With r2SCAN meta-GGA, we obtain for Pd4AuAs [C2/m] an electron occupation of the 4p subshell per arsenic atom of 3.3 and a centroid of the occupied As 4p PDOS (EF = 0) of -5.15 eV.
Calculations on C22H10Cl6 [P-1, No. 2] with r2SCAN+rVV10 yield an electron occupation of the 2p subshell per carbon atom of 3.0, an electron occupation of the 1s subshell per hydrogen atom of 0.7, an occupied H 1s band center relative to the valence band maximum of -6.15 eV, an electron occupation of the 3p subshell per chlorine atom of 5.0 and an occupied Cl 3p band center relative to the valence band maximum of -4.18 eV.
Calculations on Rb2LaNb2O7Cl [P4/mmm, No. 123] with r2SCAN meta-GGA yield an electron occupation of the 4p subshell per rubidium atom of 6.0, an occupied Rb 4p band center relative to the valence band maximum of -8.98 eV, an electron occupation of the 5d subshell per lanthanum atom of 1.1, an occupied La 5d band center relative to the valence band maximum of -2.75 eV, an electron occupation of the 4f subshell per lanthanum atom of 0.2 and an occupied La 4f band center relative to the valence band maximum of -1.66 eV.
Calculations on CoPt6Ga [P4/mmm, No. 123] with r2SCAN meta-GGA yield an electron occupation of the 4p subshell per gallium atom of 2.2 and a centroid of the occupied Ga 4p PDOS (EF = 0) of -5.03 eV.